Relaxed structures from a DFT study of the reaction N-H* + GaMe3 → N-GaMe2* + CH4 (first ligand exchange) on TiN(111), with a full layer of NH in the places of the next N

They can include metastable forms and reference structures, such as a clean host or a free molecule. Learned potentials proposed many of the starting structures, and made any amorphous part.

A slab (C2GaH17N48O12Ti48), relaxed in r2SCAN+rVV10 with the first 48 atoms held:
128
Lattice="10.3475 0 0 -5.1737 8.9612 0 0 0 27.5" pbc="T T F"
O 1.725 0 6
O 6.898 0 6
O -0.862 1.494 6
O 4.312 1.494 6
O 1.725 2.987 6
O 6.898 2.987 6
O -0.862 4.481 6
O 4.312 4.481 6
O -3.449 5.974 6
O 1.725 5.974 6
O -0.862 7.468 6
O 4.312 7.468 6
Ti 3.449 0 6.95
Ti 8.623 0 6.95
Ti 0.862 1.494 6.95
Ti 6.036 1.494 6.95
Ti -1.725 2.987 6.95
Ti 3.449 2.987 6.95
Ti 0.862 4.481 6.95
Ti 6.036 4.481 6.95
Ti -1.725 5.974 6.95
Ti 3.449 5.974 6.95
Ti -4.312 7.468 6.95
Ti 0.862 7.468 6.95
N 0 0 8.17
N 5.174 0 8.17
N 2.587 1.494 8.17
N 7.761 1.494 8.17
N 0 2.987 8.17
N 5.174 2.987 8.17
N -2.587 4.481 8.17
N 2.587 4.481 8.17
N 0 5.974 8.17
N 5.174 5.974 8.17
N -2.587 7.468 8.17
N 2.587 7.468 8.17
Ti 1.725 0 9.389
Ti 6.898 0 9.389
Ti -0.862 1.494 9.389
Ti 4.312 1.494 9.389
Ti 1.725 2.987 9.389
Ti 6.898 2.987 9.389
Ti -0.862 4.481 9.389
Ti 4.312 4.481 9.389
Ti -3.449 5.974 9.389
Ti 1.725 5.974 9.389
Ti -0.862 7.468 9.389
Ti 4.312 7.468 9.389
N 0.863 1.492 10.608
N 6.035 1.497 10.614
N 3.453 2.991 10.609
N 8.617 2.986 10.613
N 0.859 4.48 10.605
N 6.034 4.483 10.613
N -1.726 5.972 10.614
N 3.451 5.978 10.612
N -4.305 7.466 10.614
N 0.863 7.467 10.609
N -1.72 8.96 10.61
N 3.45 8.959 10.609
Ti 5.179 0 11.839
Ti 2.596 1.493 11.814
Ti 7.762 1.48 11.83
Ti -0.006 2.989 11.823
Ti 5.18 2.992 11.842
Ti 2.577 4.481 11.824
Ti 7.752 4.477 11.84
Ti 0.004 5.973 11.831
Ti 5.175 5.976 11.846
Ti -2.573 7.472 11.839
Ti 2.584 7.477 11.835
Ti 5.168 8.959 11.835
N 4.314 1.489 13.049
N 9.477 1.496 13.043
N 1.725 2.985 13.03
N -0.868 4.48 13.046
N 1.732 5.974 13.043
N -3.446 8.953 13.042
N 6.906 0.001 13.062
N 6.889 2.997 13.063
N 4.314 4.486 13.055
N 6.893 5.97 13.066
N -0.85 7.465 13.056
N 4.306 7.473 13.053
Ti 0.875 1.499 14.249
Ti 3.461 0.001 14.291
Ti 8.636 0.002 14.293
Ti 6.045 1.489 14.287
Ti 3.449 2.987 14.269
Ti 8.62 2.982 14.284
Ti 0.85 4.478 14.267
Ti -1.723 5.977 14.283
Ti 3.446 5.959 14.269
Ti 0.849 7.452 14.251
Ti 6.033 7.455 14.305
Ti 6.004 4.535 14.389
N 0.023 0.026 15.309
N 2.59 1.495 15.344
N 0.004 2.984 15.34
N 2.566 4.458 15.306
N 7.766 1.491 15.365
N 5.165 2.981 15.361
N -2.58 4.479 15.364
N 0.009 5.969 15.354
N 5.158 5.989 15.383
N -2.578 7.476 15.356
N 0.019 8.949 15.364
N 2.701 7.449 15.532
H 0.029 0.11 16.316
H 2.52 4.441 16.315
H 2.032 7.669 16.271
H 5.128 0.009 16.377
H 2.563 1.51 16.359
H 7.765 1.486 16.38
H 0.023 2.971 16.355
H 5.139 2.961 16.376
H -2.561 4.483 16.378
H -0.004 5.947 16.369
H -2.606 7.455 16.37
Ga 4.157 6.612 16.936
H 3.652 4.222 17.921
H -4.387 8.263 17.935
C 3.33 5.244 18.139
H 2.236 5.261 18.127
C 4.914 8.019 18.135
H 4.337 8.949 18.111
H 3.639 5.471 19.162
H 4.856 7.635 19.156
